Calculated properties

Within a fit to the RPA's screening (on r²SCAN's bands), Cs2AgLaCl6 [Fm-3m, #225] is found to have a screening parameter μ of 1.24 Å⁻¹.
Within r²SCAN, Lu2Mg3O6 [C2/m, #12] is found to have a theoretical band gap of 4.71 eV.
the HfCu2As2(01-11) surface [P-3m1, #164] (slab: large) was studied in RPBE, where its RPBE-calculated adsorption energy E_ads for NH3 equals -0.77 eV.
CaAg3F6 [Cmmm, #65] was studied in r²SCAN, with HSE06's ε∞, where its maximum phonon frequency ω_max at Γ (with NAC) equals 486 1/cm.
Within r²SCAN, the Nd4SnBiON(1 2 0) surface [Pmn21, #31] is found to have a r²SCAN adsorption energy E_ads of molecularly adsorbed NH3 of -1.08 eV.
Within r²SCAN+rVV10, Rb4Sc3Sb3Se8 [P-3m1] is found to have a magnetization M of 0.00 μB/atom.
Within r²SCAN, the La2NS(10-10) surface [P63/mmc, #194] is found to have a specific surface energy of 0.80 J/m².
Interstitial H in ZnIr2S4 [Pnma] was studied in a hydrogen-like model (on r²SCAN's band mass) (remark: a hydrogen-like estimate), where its donor transition level below the conduction band minimum equals 0.05 eV and its depth of the defect's deepest level from the nearer band edge equals 0.05 eV.
Within r²SCAN, the (0001) surface of Pt2In3 [P3m1] is found to have a specific surface energy of 0.96 J/m².
Within r²SCAN, W2B2C [P63/mmc, #194] is found to have an average volume per atom of 9.9 A^3/atom.
Within HSE, thortveitite (Sc2Si2O7) [C2/m, #12] is found to have a magnetization M of 0.00 μB/atom.
Within r²SCAN, Os4GeSi3 [R3, #146] is found to have a r2SCAN high-frequency relative permittivity of 21.76.
Within r²SCAN+U, HfV3O9 [Cc, #9] is found to have a theoretical band gap of 0.67 eV.
TlLaTe2 [R-3m, #166] was studied in r²SCAN+rVV10, where its G-modulus equals 18 GPa and its E-modulus equals 46 GPa.
BaV2O6 [C222] was studied in HSE, where its magnetization M equals 0.00 μB/atom.
Within r²SCAN, the ZrCuSi(0 1 3) surface [Pnma, #62] is found to have a work function φ of 4.05 eV.
Within r²SCAN, Ti2VC3 [P-3m1, #164] is found to have an average volume per atom of 9.7 A^3/atom.
Within the study of a defect in HSE06 (with r²SCAN's lattice and size correction), N_{O} in wadsleyite (Mg2SiO4) is found to have a donor level below the CBM (HSE06) of 5.40 eV, a HSE06 defect acceptor level above the VBM of 2.87 eV and an ionisation energy of the defect's deepest level with respect to the nearer band edge (HSE06) of 2.87 eV.
MgHgCdZnTe4 [I-4, #82] was studied in HSE06+D3, where its theoretical direct gap Eg^dir equals 1.89 eV, its theoretical fundamental gap including spin–orbit effects equals 1.60 eV, its calculated density equals 6.02 g/cm³ and its energy relative to competing phases equals 24 meV per atom.
Within r²SCAN+rVV10, the LiCu2SbS4(0 0 1) surface [I-42m, #121] is found to have a specific surface energy of 0.55 J/m².
Rb2Zn2ThSeS4 [Cmcm, #63] was studied in r²SCAN, where its average volume per atom equals 27.9 A^3/atom.
3R-Ta2CS2 was studied in r²SCAN, where its average volume per atom equals 16.3 A^3/atom.
SrPd5Sn3 [Cmcm, #63] was studied in r²SCAN+rVV10, where its theoretical band gap equals 0.00 eV.
ZnAl4P2Se4 [C222, #21] was studied in HSE, where its theoretical direct gap Eg^dir equals 2.89 eV and its theoretical fundamental gap including spin–orbit effects equals 2.72 eV.
Within HSE, KBa2AsO [Pnma] is found to have a theoretical band gap of 1.38 eV.
Within r²SCANh, KLaMg4Zn12N12 [P312] is found to have a theoretical band gap of 1.43 eV.
Within r²SCAN, NaSr4Ca10B5N15 [P4/m, #83] is found to have an average volume per atom of 15.5 A^3/atom.
Ba4SnAs4 [P42/nmc, #137] was studied in r²SCAN+rVV10, where its magnetization M equals 0.00 μB/atom.
The (11-23) surface of hcp Xe [P63/mmc] was studied in r²SCAN+rVV10, where its specific surface energy equals 0.07 J/m².
Co5Al3 [P4/mmm, #123] was studied in r²SCAN, where its calculated density equals 6.85 g/cm³, its energy relative to competing phases equals 40 meV per atom, its atomisation energy per atom equals 4.65 eV/atom and its Fermi-level density of states equals 0.33 per eV per atom.
the Rb2SrF4(1 1 1) surface [Pbam, #55] was studied in r²SCAN+rVV10, where its specific surface energy equals 0.46 J/m².
Within r²SCAN, CaIr2SiAs [P4/nmm, #129] is found to have a theoretical band gap of 0.00 eV.